Computed values

Calculations on a neutral magnesium antisite on the germanium site in tetragonal Sr2Mg2SiGe (P4mm) (24-atom cell, from the pure elements) with DFT-r2SCAN yield a formation energy E_f of 2.9 eV. Calculations on a neutral Ta vacancy (5-fold site) in Ta2TiC2Si (I4mm) (30-atom cell, from the pure elements) with SCAN+rVV10 (remark: doubtful: it includes the strain energy of another functional's geometry) yield a formation energy E_f of 7.5 eV. Calculations on a neutral Mg vacancy (next to 4 Ga and 8 Mg) in Mg2Ga (R32) (24-atom cell, Ga-rich) with r2SCAN+D3(BJ)-ATM (remark: doubtful: it includes the strain energy of another functional's geometry) yield a formation energy E_f of 0.8 eV. Calculations on a neutral In-on-Sb antisite (next to 1 Al and 3 In) in In6AlAs5Sb2 (P1) (28-atom cell, from the pure elements) with rSCAN (remark: doubtful: it includes the strain energy of another functional's geometry) yield a formation energy E_f of 1.7 eV.